DFT results

amorphous In-Zn-O with In:Zn = 1:3, Zn atom (neighbours O at 2.00, 2.01, 2.01 and 2.08 Å; H at 2.13 Å; nearest metal Zn at 2.91 Å; 2.13 Å from the defect) at interstitial H (charge 0; as H on metal; nearest metals Zn at 1.7 Å, Zn at 2.1 Å, Zn at 2.5 Å, Zn at 2.8 Å and Zn at 3.1 Å)
functional: LAK on r2SCAN geometries
remark: a learned potential made the glass; the structure isn't a minimum in HSE06; the isotropic part lacks core polarization; this form is never the stable one in HSE06
zinc-67 isotropic hyperfine constant: -15.4 MHz
principal ⁶⁷Zn hyperfine coupling constant of smallest magnitude: -10.4 MHz
principal ⁶⁷Zn hyperfine coupling constant of intermediate magnitude: -16.4 MHz
principal ⁶⁷Zn hyperfine coupling constant of largest magnitude: -19.5 MHz